DFT results

| formula | space group | method | mean density of states in a window of roughly ±0.2 eV centred on EF [states/eV per atom] |
|---|---|---|---|
| BaPbSnBiO6 | F-43m, cubic | HSE06 hybrid DFT | 0.096 |